DFT results

ordered Cd$_{0.4}$Zn$_{0.6}$Se$_{0.6}$Te$_{0.4}$ (R3m, No. 160), +0.5% biaxial strain parallel to (11$\bar{2}$0) | PET-OMat-S (machine-learned potential) (remark: without LO-TO splitting) | ω$_{max}$(Γ): 215 1/cm
AuLaBaTe$_{3}$ (Cmcm, No. 63) | HSEsol | calculated direct band gap: 1.632 eV